## triclinic Ge4S3Se [P-1, No. 2], Mg replacing Ge (Mg_Ge), chemically ordered alloy, 2i site, 3 S neighbors, mean bond length 2.44 Å
DD-RSH-CAM results
only stable charge state q: 0.00 e

## c-In2O3, Gd replacing In (Gd_In), at the 24d position, 6 × O at ⟨d⟩ = 2.19 Å
HSE06 results
remark: a further charge may be stable
only stable charge state q: 0.00 e

## MgZn3Se4 [P-43m], S on Se's site, an ordered alloy
r2SCAN with HSE06 band edges results
only stable charge state q: 0.00 e